Q: What does SevenNet-l3i5 (machine-learned potential) give for tetragonal Y4IrNi3 (I4/mmm)?
A: The enthalpy of formation is -0.52 eV/atom.

Task: estimate the PET-OMat-S (machine-learned potential) result for FeNi5Au2N2 (I4/mmm) (remark: without LO-TO splitting).
Answer: maximum zone-center phonon frequency (no LO-TO splitting) 549 1/cm